Calculated properties

| crystal | symmetry | theory | result |
|---|---|---|---|
| CrNi12Ga3 | P4/mmm | r²SCAN | elastic constant C11 282 GPa; elastic constant C12 161 GPa; elastic constant C13 164 GPa; elastic constant C33 277 GPa; elastic constant C44 134 GPa; elastic constant C66 133 GPa |
| chondrodite Mg5Si2O8F2 | - | r²SCAN | elastic constant C46 3.9 GPa |